| formula | symmetry | theory | remark | alloy formation enthalpy from the P-3m1 parent compounds Cu2InGaO4 and Cu2InAlO4 [meV/atom] |
|---|---|---|---|---|
| Ga2AlIn3Cu6O12 | P-31m | r2SCAN+D4 | doubtful: it includes the strain energy of another functional's geometry | -0.408 |